At the PET-MAD-S 1.6 (machine-learned potential) level, Bi₄BrI₃Pb₈ (space group R3̄m) shows a shear modulus (VRH average) of 12.53 GPa, a polycrystalline Young's modulus (Hill) of 33.09 GPa, a second-order elastic constant C11 of 50.24 GPa, a second-order elastic constant C12 of 18.16 GPa, a second-order elastic constant C13 of 25.05 GPa and a second-order elastic constant C33 of 39.60 GPa.
According to MACE-MPA-0 (machine-learned potential), NiSi₂YZn (space group I4̄m2) has a shear modulus (VRH average) of 69.55 GPa, a polycrystalline Young's modulus (Hill) of 174.0 GPa, a second-order elastic constant C11 of 208.7 GPa, a second-order elastic constant C12 of 50.58 GPa, a second-order elastic constant C13 of 78.50 GPa and a second-order elastic constant C33 of 217.7 GPa.
According to PET-OMAD-S (machine-learned potential), Pb2HgS3 (space group C2/m) has a shear modulus (VRH average) of 17.47 GPa, a polycrystalline Young's modulus (Hill) of 46.34 GPa, an isotropic Poisson ratio (VRH) of 0.326, a v_L (polycrystal) of 2.896 km/s, a transverse sound velocity v_t of the polycrystalline aggregate of 1.471 km/s and a Debye temperature from elastic constants of 169.3 K.
According to PET-OMat-S (machine-learned potential), BaCaP₂Zn (space group Cmc2₁) has a shear modulus (VRH average) of 31.05 GPa, a polycrystalline Young's modulus (Hill) of 76.50 GPa, an isotropic Poisson ratio (VRH) of 0.232, a v_L (polycrystal) of 4.717 km/s, a transverse sound velocity v_t of the polycrystalline aggregate of 2.787 km/s and a Debye temperature from elastic constants of 313.1 K.
At the DFT-PBEsol level, Ge₅S₂Se₂Te (space group Cm) shows a shear modulus (VRH average) of 25.88 GPa, a polycrystalline Young's modulus (Hill) of 65.27 GPa, an isotropic Poisson ratio (VRH) of 0.261, a v_L (polycrystal) of 3.844 km/s, a transverse sound velocity v_t of the polycrystalline aggregate of 2.187 km/s and a Debye temperature from elastic constants of 258.8 K.
At the PET-MAD-S 1.6+D3(BJ) (machine-learned potential) level, PtSrTe (space group Cmcm) shows a shear modulus (VRH average) of 29.90 GPa, a polycrystalline Young's modulus (Hill) of 78.24 GPa, an isotropic Poisson ratio (VRH) of 0.308, a v_L (polycrystal) of 3.522 km/s, a transverse sound velocity v_t of the polycrystalline aggregate of 1.854 km/s and a Debye temperature from elastic constants of 208.0 K.
According to PET-OMAD-S (machine-learned potential), AsGa₃In₂Sb₄ (space group Imm2) has a shear modulus (VRH average) of 23.60 GPa, a polycrystalline Young's modulus (Hill) of 60.61 GPa, an isotropic Poisson ratio (VRH) of 0.284, a hardness (Vickers, empirical estimate) of 3.564 GPa, a v_L (polycrystal) of 3.736 km/s and a transverse sound velocity v_t of the polycrystalline aggregate of 2.051 km/s.
According to PET-OMAD-S (machine-learned potential), Nb2CuSi2 (space group Immm) has a shear modulus (VRH average) of 92.48 GPa, a polycrystalline Young's modulus (Hill) of 235.8 GPa, an isotropic Poisson ratio (VRH) of 0.275, a v_L (polycrystal) of 6.490 km/s, a transverse sound velocity v_t of the polycrystalline aggregate of 3.618 km/s and a Debye temperature from elastic constants of 493.4 K.
According to PET-OMat-S (machine-learned potential), Co₄Ni₃Pd (space group C2/m) has a shear modulus (VRH average) of 88.87 GPa, a polycrystalline Young's modulus (Hill) of 229.4 GPa, an isotropic Poisson ratio (VRH) of 0.291, a v_L (polycrystal) of 5.666 km/s, a transverse sound velocity v_t of the polycrystalline aggregate of 3.078 km/s and a Debye temperature from elastic constants of 453.4 K.
According to SevenNet-0 (machine-learned potential), YCuOSe (space group P4/nmm) has a shear modulus (VRH average) of 24.80 GPa, a polycrystalline Young's modulus (Hill) of 67.78 GPa, a second-order elastic constant C11 of 152.1 GPa, a second-order elastic constant C12 of 61.96 GPa, a second-order elastic constant C13 of 58.81 GPa and a second-order elastic constant C33 of 108.5 GPa.
At the MACE-MPA-0 (machine-learned potential) level, Sr5N2Se2 (space group C2/m) shows a shear modulus (VRH average) of 22.50 GPa, a polycrystalline Young's modulus (Hill) of 57.60 GPa, an isotropic Poisson ratio (VRH) of 0.280, a v_L (polycrystal) of 4.173 km/s, a transverse sound velocity v_t of the polycrystalline aggregate of 2.306 km/s and a Debye temperature from elastic constants of 254.3 K.
According to PET-OMat-S (machine-learned potential), Al₉CoNi₅ (space group R3) has a shear modulus (VRH average) of 81.54 GPa, a polycrystalline Young's modulus (Hill) of 203.1 GPa, a maximum zone-centre phonon frequency ω_max of the modelled cell of 392.8 cm^-1, a Co₂Al₃–Ni₂Al₃ mixing energy (P3̄m1 endmembers as reference) of -3.201 meV/atom, an isotropic Poisson ratio (VRH) of 0.245 and a v_L (polycrystal) of 7.109 km/s.
According to DFT-PBEsol, BiCd₄Na₄P₂Sb (space group Pm) has a shear modulus (VRH average) of 17.69 GPa, a polycrystalline Young's modulus (Hill) of 46.35 GPa, a maximum zone-centre phonon frequency ω_max of the modelled cell of 265.0 cm^-1, a Na₂Cd₂PSb–Na₂Cd₂PBi mixing energy (R3m endmembers as reference) of 0.758 meV/atom, an isotropic Poisson ratio (VRH) of 0.310 and a v_L (polycrystal) of 3.506 km/s.
At the PET-MAD-S 1.6 (machine-learned potential) level, Au₂Cu₃La₂Pt (space group Cm) shows a shear modulus (VRH average) of 25.33 GPa, a polycrystalline Young's modulus (Hill) of 69.24 GPa, a maximum zone-centre phonon frequency ω_max of the modelled cell of 193.7 cm^-1, a LaAuCu₂–LaAuPt₂ mixing energy (Cmcm endmembers as reference) of -44.28 meV/atom, an isotropic Poisson ratio (VRH) of 0.367 and a v_L (polycrystal) of 3.286 km/s.
According to MACE-MPA-0 (machine-learned potential), YSc5Ga6O18 (space group P3) has a shear modulus (VRH average) of 78.67 GPa, a polycrystalline Young's modulus (Hill) of 203.4 GPa, a maximum zone-centre phonon frequency ω_max of the modelled cell of 665.0 cm^-1, an YGaO₃–ScGaO₃ mixing energy (P63cm endmembers as reference) of 1.870 meV/atom, an isotropic Poisson ratio (VRH) of 0.293 and a v_L (polycrystal) of 7.394 km/s.
According to PET-OMAD-S+D3(BJ) (machine-learned potential), SbScSe₃ (space group R3m) has a shear modulus (VRH average) of 25.85 GPa, a polycrystalline Young's modulus (Hill) of 64.55 GPa, a second-order elastic constant C11 of 73.36 GPa, a second-order elastic constant C12 of 20.01 GPa, a second-order elastic constant C13 of 30.06 GPa and a second-order elastic constant C33 of 79.78 GPa.
At the SevenNet-l3i5 (machine-learned potential) level, AlLuMgO₄ (space group R3m) shows a shear modulus (VRH average) of 71.43 GPa, a polycrystalline Young's modulus (Hill) of 185.8 GPa, a second-order elastic constant C11 of 241.8 GPa, a second-order elastic constant C12 of 112.3 GPa, a second-order elastic constant C13 of 110.9 GPa and a second-order elastic constant C33 of 243.7 GPa.
At the MACE-MPA-0 (machine-learned potential) level, Ti3MnCr4 (space group Im-3m) shows a shear modulus (VRH average) of 47.13 GPa, a polycrystalline Young's modulus (Hill) of 126.4 GPa, a second-order elastic constant C11 of 246.7 GPa, a second-order elastic constant C12 of 75.50 GPa, a second-order elastic constant C44 of 30.88 GPa and a maximum zone-centre phonon frequency ω_max of the modelled cell of 238.3 cm^-1.
According to PET-MAD-S 1.6 (machine-learned potential), Al₂Ru₃Ti (space group Cmmm) has a shear modulus (VRH average) of 97.60 GPa, a polycrystalline Young's modulus (Hill) of 250.6 GPa, an isotropic Poisson ratio (VRH) of 0.284, a v_L (polycrystal) of 6.278 km/s, a transverse sound velocity v_t of the polycrystalline aggregate of 3.449 km/s and a Debye temperature from elastic constants of 478.8 K.
At the MACE-MPA-0 (machine-learned potential) level, Ag2GeO3 (space group Cmc21) shows a shear modulus (VRH average) of 19.81 GPa, a polycrystalline Young's modulus (Hill) of 53.53 GPa, an isotropic Poisson ratio (VRH) of 0.351, a v_L (polycrystal) of 3.734 km/s, a transverse sound velocity v_t of the polycrystalline aggregate of 1.789 km/s and a Debye temperature from elastic constants of 242.6 K.
According to DFT-HSE06, Ag₂AlGaSTe₃ (space group P1) has a shear modulus (VRH average) of 18.60 GPa, a polycrystalline Young's modulus (Hill) of 49.37 GPa, an Ag₂Ga₂STe₃–Ag₂Al₂STe₃ mixing energy (C2 endmembers as reference) of 0.547 meV/atom, an isotropic Poisson ratio (VRH) of 0.327, a v_L (polycrystal) of 3.678 km/s and a transverse sound velocity v_t of the polycrystalline aggregate of 1.865 km/s.
According to rVV10, Se₄SnZr (space group Imm2) has a shear modulus (VRH average) of 12.06 GPa, a polycrystalline Young's modulus (Hill) of 31.66 GPa and an isotropic Poisson ratio (VRH) of 0.313.
At the PET-OMat-S (machine-learned potential) level, FeLaSi₃ (space group I4mm) shows a shear modulus (VRH average) of 63.32 GPa, a polycrystalline Young's modulus (Hill) of 159.3 GPa, a second-order elastic constant C11 of 189.9 GPa, a second-order elastic constant C12 of 63.04 GPa, a second-order elastic constant C13 of 68.51 GPa and a second-order elastic constant C33 of 208.0 GPa.
At the PET-OMat-S (machine-learned potential) level, AlAsCdSe (space group R3m) shows a shear modulus (VRH average) of 26.03 GPa, a polycrystalline Young's modulus (Hill) of 67.27 GPa, an isotropic Poisson ratio (VRH) of 0.292, a v_L (polycrystal) of 4.370 km/s, a transverse sound velocity v_t of the polycrystalline aggregate of 2.369 km/s and a Debye temperature from elastic constants of 264.8 K.
At the PET-OMAD-S+D3(BJ) (machine-learned potential) level, InAl2B2As5 (space group R3m) shows a shear modulus (VRH average) of 38.97 GPa, a polycrystalline Young's modulus (Hill) of 100.7 GPa, a second-order elastic constant C11 of 121.7 GPa, a second-order elastic constant C12 of 50.00 GPa, a second-order elastic constant C13 of 50.29 GPa and a second-order elastic constant C33 of 196.5 GPa.
At the PET-MAD-S 1.6+D3(BJ) (machine-learned potential) level, HNbPo₂ (space group R3m) shows a shear modulus (VRH average) of 18.42 GPa, a polycrystalline Young's modulus (Hill) of 46.58 GPa, a second-order elastic constant C11 of 86.18 GPa, a second-order elastic constant C12 of 24.76 GPa, a second-order elastic constant C13 of 14.47 GPa and a second-order elastic constant C33 of 40.29 GPa.
At the rev-vdW-DF2 level, Li2PdI6 (space group P-31m) shows a shear modulus (VRH average) of 4.53 GPa, a polycrystalline Young's modulus (Hill) of 12.23 GPa, a second-order elastic constant C11 of 33.95 GPa, a second-order elastic constant C12 of 8.62 GPa and a second-order elastic constant C13 of 5.39 GPa.
At the SevenNet-l3i5 (machine-learned potential) level, CoFe₅Ni₄ (space group P4/m) (remark: doubtful: it relaxed to a cell whose proportions differ from the given one's by over 8%) shows a shear modulus (VRH average) of 64.27 GPa, a polycrystalline Young's modulus (Hill) of 175.5 GPa, a second-order elastic constant C11 of 274.4 GPa, a second-order elastic constant C12 of 168.1 GPa, a second-order elastic constant C13 of 194.9 GPa and a second-order elastic constant C33 of 300.9 GPa.
According to Stillinger-Weber (force field), Hg₃Se₄Te₄Zn₅ (space group Cm) has a shear modulus (VRH average) of 23.56 GPa, a polycrystalline Young's modulus (Hill) of 62.66 GPa, a maximum zone-centre phonon frequency ω_max of the modelled cell of 303.1 cm^-1, a Zn₂SeTe–Hg₂SeTe mixing energy (P3m1 endmembers as reference) of 12.75 meV/atom, an isotropic Poisson ratio (VRH) of 0.330 and a v_L (polycrystal) of 3.732 km/s.
At the PET-OMat-S (machine-learned potential) level, Ni₂PdTi₃ (space group P4/mmm) shows a shear modulus (VRH average) of 22.49 GPa, a polycrystalline Young's modulus (Hill) of 64.05 GPa, a second-order elastic constant C11 of 141.2 GPa, a second-order elastic constant C12 of 133.8 GPa, a second-order elastic constant C13 of 147.4 GPa and a second-order elastic constant C33 of 181.8 GPa.
At the SevenNet-l3i5 (machine-learned potential) level, Al₅NiRh₆ (space group Cmmm) shows a shear modulus (VRH average) of 61.02 GPa, a polycrystalline Young's modulus (Hill) of 166.5 GPa, an isotropic Poisson ratio (VRH) of 0.364, a v_L (polycrystal) of 5.859 km/s, a transverse sound velocity v_t of the polycrystalline aggregate of 2.708 km/s and a Debye temperature from elastic constants of 381.6 K.
At the PET-OMat-S (machine-learned potential) level, Hf₅PdSbTi (space group Pmm2) shows a shear modulus (VRH average) of 52.80 GPa, a polycrystalline Young's modulus (Hill) of 137.2 GPa, a maximum zone-centre phonon frequency ω_max of the modelled cell of 264.3 cm^-1, a Ti₆PdSb–Hf₆PdSb mixing energy (Pm3̄ endmembers as reference) of 12.45 meV/atom, an isotropic Poisson ratio (VRH) of 0.299 and a v_L (polycrystal) of 3.917 km/s.